| Formula | Space group | Case | Method | Result |
|---|---|---|---|---|
| Li5BiMgSn5O16 | No. 20 | - | r²SCAN | density 5.54 g/cm³; energy above competing phases 24 meV/atom; cohesive energy 4.55 eV/atom |
| Fe5AsTe3 | No. 99 | - | r²SCAN | shear modulus 29 GPa; Young's modulus 72 GPa |
| TaW2Pd intermetallic | No. 129 | compare: mixture | RPBE against the same mixture relaxed again | energy in RPBE above the mixture of its competing phases 27 meV per atom |
| magnesium tantalum oxide Mg5Ta4O15 | No. 1 | - | r²SCAN | bulk modulus 170 GPa |
| manganese tantalum oxide MnTaO3 | No. 148 | - | r²SCAN | magnetic moment 0.80 μB per atom |
| Ge17Te2 | No. 166 | - | r2SCAN+rVV10 | volume 23.9 Å³ per atom |
| BiMg16Sb7N24 (10-1) surface | No. 6 | - | r²SCAN | surface energy 1.50 J/m² |
| terbium silver antimonide Tb5Ag2Sb | No. 140 | (213) face | r2SCAN+rVV10 | surface energy 1.28 J/m² |
| Na2Mo6Se3S3 | No. 11 | - | r2SCAN+rVV10 | magnetic moment 0.00 μB per atom |
| GeAs | C2/c | In on Ge's site | r2SCAN+rVV10, against HSE06's band edges | In's acceptor level above the valence-band top 0.17 eV; defect's deepest level, from the nearer band edge 0.17 eV |
| rhenium(III) iodide (11-1) surface | No. 12 | - | the study of adsorption in HSE06 (starting from r2SCAN+rVV10's structures) | adsorption energy of CO by HSE06 -0.42 eV |
| SrGe(BO3)2 | No. 148 | - | HSE06 | computed least direct gap 6.88 eV |